Calculated properties

Crystal & Symmetry & Case & Method & Depth of the deepest energy level introduced by copper [eV] & Donor transition level below the conduction band minimum [eV] & Ionisation energy of the Cu acceptor (EA − E_VBM) [eV] \\
\hline
Mg2CdSeS2 & Cmc2_1, #36 & point defect Cu(Mg) & r2SCAN+rVV10, against HSE06's band edges & 1.59 & 2.99 & 1.59 \\